At the hybrid DFT (HSE06) level, KP3 (P1) shows a calculated band gap of 2.48 eV.